optPBE-vdW gives the Ba2MgF6(100) surface (I4/mmm) (8.0 Å film) (remark: doubtful: it includes the strain energy of another functional's geometry) a surface energy per unit area of 0.6 J/m².
r2SCAN+SOC gives a neutral iridium interstitial (Ir(i)) in Ba2Rh3IrSn4 (P-4m2) (30-atom cell, from the pure elements) (remark: doubtful: it includes the strain energy of another functional's geometry) an energy of formation of 1.8 eV.
DFT-HSE06 predicts that the CoPt8(110) surface (I4/mmm) (11.7 Å film) (remark: doubtful) has a work function Φ of 5.5 eV.
TM gives an indium dopant on a germanium site (In(Ge)) (next to 1 Ge and 4 Rh) in Y2IrRh3Ge4 (C222) (1 in 12) a density of states within about 0.4 eV of the Fermi energy of 0.446 states/eV per atom.
AM05 gives a neutral B interstitial in CoGa5 (I4/mcm) (24-atom cell) a density of states within about 0.4 eV of the Fermi energy of 0.253 states/eV per atom.
DFT-HSE06 predicts that a neutral tungsten-on-tantalum antisite (W(Ta)) in TaW4 (I4/m) (25-atom cell, Ta-rich) (remark: doubtful: it includes the strain energy of another functional's geometry) has an energy of formation of 0.4 eV.
DFT-r2SCAN gives BGe5N8 (Cc) (middle pair) a minimum distance between the two boron atoms of 3.731 Å.
PET-OMat-S (machine-learned potential) predicts that a tantalum dopant on a titanium site (Ta(Ti)) (next to 6 Ge) in Ti3SiGe2 (P6_3/mmc) (1 in 18) has an energy of substitution of 0.8 eV.
DFT-r2SCAN predicts that the Ni8Sb(001) surface (I4/mmm) (3.6 Å film) has an average nearest-neighbor distance of 2.391 Å, a distance between the top and bottom atomic planes of the slab of 2.659 Å and a smallest interatomic separation of 2.352 Å.
SOGGA gives Sr6MgAg (I4/mmm) a density of states within about 0.2 eV of the Fermi energy of 1.081 states/eV per atom.
PBEsol+DMFT predicts that Cr2Se2ClI (Pmm2) has a largest persistent d-electron local moment in the paramagnet of 3.263 μ_B and an instantaneous d-shell moment (maximum over sites) of 3.465 μ_B.
r2SCAN+D3(BJ)-ATM predicts that a neutral Ti vacancy (next to 4 Ti and 12 Zn) in ZrTi3Zn8 (P3m1) (36-atom cell, from the pure elements) has an energy of formation of 2.6 eV.
DFT-HSE06 gives SbVO4 (I4_1/a) a mass density of 5.457 g/cm³, an average nearest-neighbor distance of 1.823 Å, an a-axis lattice constant of 5.039 Å, a lattice parameter c of 11.35 Å and an average distance from Sb to its 8 nearest neighbors of 2.392 Å. Experiment gives SbVO4 (P42/mnm) a density of 5980 kg/m³.
BEEF-vdW gives a neutral Te-on-I antisite in AgIn2Te3I (P1) (28-atom cell, from the pure elements) (remark: doubtful: it includes the strain energy of another functional's geometry) an energy of formation of 1.2 eV.
r2SCAN+rVV10+SOC gives a freestanding sheet of HfTaS2Se2 (C2/m) (1 layer) a density of states within about 0.2 eV of the Fermi energy of 0.391 states/eV per atom.
r2SCAN+SOC gives the HfPo(11-20) surface (P6_3/mmc) (3.7 Å film) a work function Φ of 3.5 eV.